Compound, Space group, System, Functional, Remark, Result
cobalt silicide (CoSi2), -, "(597) facet, fluorite structure, unreconstructed, terrace ending in a whole Si-Co-Si layer, vicinal to (111), third lowest-energy edge termination in PBEsol at midway chemical potentials, whose least coordinated atom is Co with 4 neighbours, with 1 fewer Si atom per period than the crystal and its terraces would have", PBEsol, not checked against measurements, workfunction 4.82 eV
[Y(C4H3O6)(H2O)6] in water, -, "capped square antiprismatic, singlet, ligand bound by 1 alcohol O and 2 carboxyl O, protonated at alcohol O; ligand, in any protonation state: L-tartrate", B3LYP-D4/C-PCM with no outer waters, -, highest vibrational wavenumber in the harmonic approximation 3838 1/cm
interstitial O in amorphous InGaZnO4 of low density (5.53 g/cm³), -, mean over sites, r2SCAN + transition-state theory, a learned potential made the glass; not checked against measurements; it may sooner change its charge at some sites; a lower hop is often missed, "decimal logarithm of the per-second rate at which the extra oxide ion moves on over the lowest barrier, charge -2, at 100 °C -0.2; decimal logarithm of the per-second rate at which the extra oxide ion moves on over the lowest barrier, charge -2, at 250 °C 3.6; decimal logarithm of the per-second rate at which the extra oxide ion moves on over the lowest barrier, charge -2, at 400 °C 5.6"
wurtzite AlN, P63mc, "Ti on Al's site next to Y on Al's site, charge -1, spin 1, about Cs symmetry, nucleus: N with 2 Al at 1.81 Å, 1 Y at 2.12 Å and 1 Ti at 2.18 Å, 2.18 Å from the atom with the most spin", PBEsol on HSE06 geometries, -, ¹⁴N isotropic hyperfine coupling constant -2.86 MHz; axial part b of the ¹⁴N hyperfine interaction (A∥ = a_iso + 2b) -0.55 MHz; CQ(¹⁴N) -1.24 MHz; spin-up minus spin-down electron count in the atom's Voronoi cell 0.068 electrons
4H-SiC, "P63mc, No. 186", "Ti incorporated on the C sublattice, 4H polytype, hexagonal (h) C site, charge +1, 1 unpaired electron, Ti relaxed off the site, like an interstitial beside a vacancy, no free-carrier scattering, averaged over directions", PBEsol (partly with r2SCAN force constants) + T-matrix and Boltzmann transport, "the same calculation in r2SCAN missed its lab check on dopants that give free carriers; the defect's scattering is probably a little low; leaves out scattering by the defect's spin or reorientation; from a small supercell, whose images affect the defect strongly", "phonon thermal conductivity at 300 K and a defect density of 1 × 10¹⁷ cm⁻³ 423 W/m-K; lattice thermal conductivity κL (300 K, 1e18 defects/cm³) 403 W/m-K; lattice thermal conductivity at 300 K for a defect concentration of 1 × 10¹⁹ cm⁻³ 301 W/m-K; 300 K lattice thermal conductivity at a defect density of 1E20 cm-3 147 W/m-K"
"layered hexagonal GaN co-doped with 16.7 cat% Mg and 16.7 cat% Zr, held flat", -, "clamped to the wurtzite phase's (0001) plane at +2% biaxial strain, one quasi-random Ga32Mg8Zr8N48 cell", r2SCAN+rVV10, not checked against measurements, energy above the wurtzite film 239.3 meV per formula unit
wurtzite ZnO with Y on 4.17% of the cation sites and compensating vacancies on 2.08% of the cation sites, -, "stress-free, one quasi-random Zn45Y2O48 cell", r2SCAN, not checked against measurements, static dielectric constant perpendicular to c at fixed strain 9.38; ε33^S (static) 10.29
the reaction HI* → H* + I* on Ir(111) precovered with 2.9 CH2CHCH2 per nm², -, 1.03 nm² cell, r2SCAN+rVV10//rev-vdW-DF2, "the same calculation in rev-vdW-DF2 missed its lab check on clean surfaces' barriers; an adsorbed state may be short-lived; no saddle, as the path falls straight to the products", peak energy of the proposed reaction pathway with respect to the adsorbed reactant 0.04 eV
hydroxyl-covered monoclinic ZrO2(-111) with a bridging OH density of 4.5 × 10¹⁴ cm⁻², -, "Ru atom (bonded to 10 C) of intact adsorbed Ru(EtCp)2, coverage 0.75 per nm²", r2SCAN ΔSCF on r2SCAN+rVV10 geometries, not checked against measurements; less sure for a transition metal in a compound, core-level Ru 3d5/2 binding-energy shift (relative to Ru bonded to 10 C in gaseous Ru(EtCp)2) -0.44 eV; initial-state part of the Ru 3d5/2 shift (relative to Ru bonded to 10 C in gaseous Ru(EtCp)2) 0.46 eV; final-state (screening) part of the Ru 3d5/2 shift (relative to Ru bonded to 10 C in gaseous Ru(EtCp)2) -0.90 eV
"isolated bromine atom on freestanding graphene with a one-ring, six-atom nanopore whose 6 rim carbons are replaced by nitrogen", -, -, r2SCAN+rVV10, barely checked against measurements, "change in adsorption energy from the pristine sheet to the deepest site, negative if more strongly bound 0.20 eV"
H-terminated Si(111) (one H per surface Si atom), -, "etch step (*Si)3Si(CH3) + HCl(g) → (*Si)2SiCl(CH3) + *SiH (HCl breaking the Si-Si back bond), 1.15 nm² cell", transition-state theory on RPBE//r2SCAN+rVV10, r2SCAN+rVV10 missed its lab check on barriers; a lower path may exist, "log10 reaction rate (s⁻¹ per free site, from gas, 1 Torr, 25 °C) -33.6; log10 reaction rate (s⁻¹ per free site, from gas, 1 Torr, 250 °C) -17.9; log10 reaction rate (s⁻¹ per free site, from gas, 1 Torr, 600 °C) -9.4"
wurtzite GaN with 4.17% Fe on the cation sublattice, -, "stress-free, one quasi-random Ga46Fe2N48 cell", HSE06, the same calculation in r2SCAN+rVV10 missed its lab check, ion-clamped dielectric constant perpendicular to c 5.20; high-frequency dielectric constant parallel to the c axis 5.34
amorphous In-Ga-Zn oxide (In:Ga:Zn = 1:4:1), -, "O atom (bonded to 1 In, 2 Ga and 1 Zn at 1.83 to 2.11 Å), defect-free, quenched sample 7", LAK on r2SCAN geometries, such values missed their lab check; a learned potential made the glass, C_Q (e²qQ/h) of ¹⁷O -2.58 MHz
ζ-Nb2O5, -, "B incorporated on the O sublattice, on the 8f site with 2 Nb neighbours at a mean 1.94 Å", r2SCAN, -, boron Bader net charge at a total defect charge of +5 2.44 e; boron Bader net charge at a total defect charge of +4 2.43 e
diffusion of the interstitial C along the coincidence interface of IrAl(110) with Ta-terminated WC-type TaN(0001), -, "matched at 9:16 surface cells, rotated by 5.9°, TaN strained by -0.4% and -4.2%", PBEsol, the same calculation in r2SCAN missed its lab check; an idealized interface, E_seg relative to the same defect in bulk IrAl (negative = bound) -4.05 eV
V_O carrying 2 extra H atoms near the SiO2 interface with the polar faces of GaN, -, "1.4 Å into the amorphous SiO2 from interface 2, the N face, (000-1), of GaN against SiO2", HISS, one site in one model; a metastable level in HSE06; includes a wider rearrangement of the stack; the same calculation in HSE06 missed its lab check, energy of the +2/+1 transition level relative to the valence-band edge of GaN 3.19 eV